Simulation summary

| crystal | symmetry | system | theory | remark | result |
|---|---|---|---|---|---|
| CH3CHI on acac-precovered Ru(0001) (2.5 acac/nm²) | - | 1.59 nm² cell, acac: acetylacetonate | r2SCAN+rVV10//rev-vdW-DF2 | the same calculation in rev-vdW-DF2 missed its lab check on clean surfaces; the clean surface's cell may differ in width | change in adsorption energy from the clean surface (positive if weaker) -0.68 eV |
| uncovered Pd(111) surface | - | reaction N2H4 → NH2* + NH2* (dissociative adsorption), 1.05 nm² cell | r2SCAN+rVV10 | r2SCAN+rVV10's magnetism here may be an artefact | N-N distance at the transition state (a bond that the reaction breaks) 2.10 Å; lower bound on the transition state's imaginary frequency 372 cm-1 |
| HfN (hafnium(III) nitride) | Fm-3m | substrate-free layer, 1.69 nm thick, parallel to the (111) plane, 13 atomic layers, both faces Hf-terminated, in a competing nonmagnetic state | RPBE on rescaled r2SCAN geometries | functionals differ widely on its moments | relative energy per 13-atom cell (above its spin state with moments of up to 0.3 μB that sum to 0.58 μB) 0.013 eV |
| otherwise H-covered Ge(001)-2×1 | - | reaction Si2Cl6(g) → SiCl3* + SiCl3* (dissociative adsorption) at the two atoms of one dimer (bare Ge and bare Ge), 2.56 nm² cell | RPBE//r2SCAN+rVV10 | not checked against measurements; other bonds change too | reaction energy (from the separated reactants to the product) -0.63 eV |